Calculations on SrGaAlS4 in P4/nbm, #125 (at 600 kelvin) with r2SCAN yield a frequency below which heat is carried (50%) of 65 cm-1 and a frequency below which heat is carried (90%) of 199 cm-1.
With HSE06, we obtain for Li3SrMnN3 in R-3, #148 an electronic permittivity of 5.38, a refractive index of 2.32, a birefringence of 0.185, a reflectance below the gap of 0.158 and an electronic polarisability of 13.2 Å³ per formula unit.